First-principles data

Q: What does r²SCAN give for a sheet of InAlTe3 (R3m) (1 layer)?
A: The DOS within ~0.2 eV of E$_{F}$ is 0.242 states/eV per atom.

Q: What does DFT-LDA give for a (11-20)-oriented surface of trigonal Ba$_{2}$NH (barium hydride nitride) (P-3m1, trigonal) (7.7 Å film)?
A: The calculated electronic band gap is 0.83 eV.

Q: What does HSE give for $\mathrm{H_{i}}^{×}$ in rhombohedral Sc$_{6}$InN$_{7}$ (R-3, rhombohedral) (28-atom cell)?
A: The calculated largest E$_{g}$ near the Fermi energy is 1.665 eV and the calculated energy of the lowest unoccupied state relative to the highest occupied state is 0.000 eV.

Task: estimate the r2SCAN+SOC result for Ge substituting for Si in Y2Pd5Si2 (P4/mmm) (1 in 8) (remark: doubtful: it includes the strain energy of another functional's geometry).
Answer: substitution energy E$_{sub}$ 0.43 eV

Q: What does r2SCAN-L give for TaN (P-62m)?
A: The DOS within ~0.4 eV of E$_{F}$ is 0.103 states/eV per atom.

Task: estimate the DFT-LDA result for a (001)-oriented surface of orthorhombic LiCaAs (Pnma, orthorhombic) (7.8 Å film) (remark: doubtful: it includes the strain energy of another functional's geometry).
Answer: γ$_{surf}$ 0.91 J/m2

Q: What does r²SCAN give for a (010)-oriented surface of monoclinic Hf$_{2}$S$_{3}$ (C2/m, monoclinic) (5.3 Å film)?
A: The γ$_{surf}$ is 0.70 J/m2.

Task: estimate the optB88-vdW result for Ta4AlGe (I422).
Answer: DOS within ~0.4 eV of E$_{F}$ 0.624 states/eV per atom

Q: What does HSE give for a (110)-oriented surface of tetragonal Ta$_{8}$Sn (I4/mmm, tetragonal) (20.8 Å film) (remark: doubtful: it includes the strain energy of another functional's geometry)?
A: The γ$_{surf}$ is 3.10 J/m2.

Task: estimate the HSE result for Mn substituting for Si in Ta2Si (I4/mcm) (1 in 8).
Answer: DOS within ~0.4 eV of E$_{F}$ 0.439 states/eV per atom

Q: What does optB88-vdW give for orthorhombic Pb$_{4}$F$_{7}$I (Cmcm, orthorhombic)?
A: The calculated largest E$_{g}$ near the Fermi energy is 2.926 eV and the calculated energy of the lowest unoccupied state relative to the highest occupied state is 2.926 eV.

Q: What does GAM give for $\mathrm{Se_{Cl}}$ in monoclinic ordered Ba$_{2}$AsCl$_{0.5}$I$_{0.5}$ (P2/m, monoclinic) (1 in 4) (remark: doubtful: it includes the strain energy of another functional's geometry)?
A: The substitution energy E$_{sub}$ is 1.38 eV.